First-principles data

## HgPb2Br4 (space group C2/m)
vdW-DF3-opt2 results
volume: 36.7 Å³/atom